{"compound": "manganese(II) metasilicate (MnSiO3)", "space_group": "Pmma, orthorhombic", "system": "lattice parameters set to CuSiO3 values", "method": "LDA", "largest single-site spin moment (m_max) [Bohr magnetons]": 3.919}
{"compound": "Zr3Ru", "space_group": "Immm, orthorhombic", "method": "r2SCAN+SOC", "heat of formation [eV per atom]": -0.3}
{"compound": "CdZn6O7", "space_group": "R3m", "method": "PBEsol", "ρ [g/cc]": 5.947, "mean nearest-neighbour (NN) spacing [angstrom]": 1.974, "lattice constant a [angstrom]": 3.249, "c [angstrom]": 56.52, "avg. NN distance at the O site (4 neighbors) [angstrom]": 2.002}
{"compound": "La2AgIn3", "space_group": "P3m1, trigonal", "method": "MS1", "volume [Å³/atom]": 27}